Compound & Symmetry & Case & Method & Remark & Result \\
\hline
rhombohedral lanthanum aluminum oxide & #167 & complex formed by magnesium replacing aluminum and nitrogen replacing oxygen, minimum-energy configuration at every charge state & HSE06 & rough, as the host's stress is far from linear; not checked against measurements & defect relaxation volume in charge state +2 at EF = E_VBM 18.0 Å3; Ω_rel for q = +2 with EF at the conduction-band minimum 15.1 Å3; change in formation energy per unit tensile biaxial strain in the (001) plane for charge state +2 with the Fermi level at the valence band maximum -422 meV/%; rate of change of the formation energy with uniaxial-stress tensile strain along [100], q = +2, Fermi energy at the valence band edge, lowest value over orientations -140 meV/%; formation energy change per unit tensile strain under [100] uniaxial stress, highest value over orientations, q = +2, EF at the valence band maximum -32 meV/% \\
wurtzite-type ZnO(0001) capacitor with N-terminated TiN(111) electrodes at zero bias & - & 8 cation planes thick, rock-salt TiN strained to fit the film, single domain, planes counted from the interface that the polarization points away from & r2SCAN+rVV10 & not checked against measurements; an electrode reconstructed; an interface reacted & layer-averaged cation Bader charge (cation layer 1) 1.26 e; layer-averaged cation Bader charge (cation layer 2) 1.26 e; layer-averaged cation Bader charge (cation layer 3) 1.27 e; layer-averaged cation Bader charge (cation layer 4) 1.27 e; layer-averaged cation Bader charge (cation layer 5) 1.27 e; layer-averaged cation Bader charge (cation layer 6) 1.27 e \\
non-crystalline Ga-Zn oxide of metal composition Ga:Zn = 1:5 & - & O atom (bonded to 4 Zn; 3.09 Å from the defect) at interstitial H (charge +1; as a hydroxyl; nearest metals Zn at 2.4 Å, Zn at 2.5 Å, Zn at 2.5 Å, Zn at 2.6 Å and Zn at 2.6 Å) & HSE06 on r2SCAN geometries & such values missed their lab check; a learned potential made the glass & ¹⁷O quadrupole coupling constant (C_Q) 1.05 MHz \\
the reaction SiHF2* → SiF2* + H* on Mo/Si-terminated tetragonal MoSi2(110) & - & - & optB88-vdW//rev-vdW-DF2 & the same calculation in rev-vdW-DF2 missed its lab check; the saddle has no imaginary mode on a rigid slab; the saddle is mainly another motion than the bond's breaking & Ea from the adsorbed reactant 0.28 eV \\
GaN(0001) with a mixed termination of 75% Ga–NH2 and 25% Ga–NH3, after Cl replaces 2.9 × 10¹⁴ NH2 per cm² & - & 1.05 nm² supercell & HSE06//r2SCAN+rVV10 & the polar slab has an unscreened field & vacuum potential energy step change from the unmodified surface, relative to the deep-slab potential 0.74 eV \\
the product complex of the gas-phase protolysis Cu(P(CH3)3)Cp + CH3OH → Cu(P(CH3)3)(CH3O) + CpH & - & singlet & PW6B95-D3(BJ)//ωB97X-D3(BJ) & not checked against measurements & enthalpy at 298 K with respect to the infinitely separated reactants 53.0 kJ/mol \\
rhombohedral bismuth(III) telluride & #166 & hydrogen replacing tellurium, occupying the 6c position, with site-to-neighbor distances to 3 Bi and 2 Te averaging 3.36 Å & r2SCAN+rVV10 & - & shortest H–Bi separation, defect charge +1 1.90 Å; magnitude of the H displacement from its lattice site for defect charge +1 1.15 Å; shortest H–Bi separation, defect charge -3 1.84 Å; magnitude of the H displacement from its lattice site for defect charge -3 1.49 Å \\
La,Ta-codoped polar orthorhombic Hf0.5Zr0.5O2 (Pca2₁) with 6.25% La and 6.25% Ta on the cation sites & - & ε = 0% (biaxial), (001) film, Hf14Zr14La2Ta2O64 SQS supercell, uniform P reversal along the tetragonal-mediated path & r2SCAN+rVV10 & - & average relative displacement of anions and cations on polarization reversal 0.552 Å; effective charge per anion over the polarization reversal path -1.96 e \\